Formula  System  Functional  Remark  Result
Ge(100)-(2×1) with one OH–H pair on every dimer, OH all on the same side of the row  recoil ejection of GeH from the surface, single trajectory, recoil energy 8.223 eV, whole GeH group kicked along the outward surface normal, 3 Ge–Ge bonds to the surface, group's Ge atom 2.12 Å below the topmost atom, 1.28 nm² cell, 0 K  r²SCAN molecular dynamics  -  attractive force drawing GeH back to the surface after 11.8 fs 3.08 eV/Å; attractive force drawing GeH back to the surface after 23.8 fs 4.07 eV/Å; attractive force drawing GeH back to the surface after 38.8 fs 2.66 eV/Å; attractive force drawing GeH back to the surface after 55.3 fs 1.27 eV/Å; attractive force drawing GeH back to the surface after 75.67 fs 1.31 eV/Å; attractive force drawing GeH back to the surface after 98.26 fs 0.75 eV/Å
bilayer of α-In2Se3-type Ga2Te3 (fourfold side down) in AbBcA CbBaC stacking  bottom-up stacking notation, uppercase anions  DFT (LDA)  not checked against measurements; rough, as the gap is nearly or fully closed; a layer's own planes slip at some shifts, so it may keep its form only by symmetry  stacking energy relative to AbBcA BaAcB -8.53 meV per unit cell; vertical distance between the nearest atomic planes of adjacent layers 3.048 Å; electrostatic potential step Δφ across the slab (vacuum above minus below) -894.9 mV; in-plane rigid-layer mode frequency 15.0 1/cm; rigid-layer breathing mode frequency 22.2 1/cm